r2SCAN gives tetragonal Ba<sub>2</sub>Ga<sub>7</sub>Si [#115] a bulk modulus K of 56 GPa.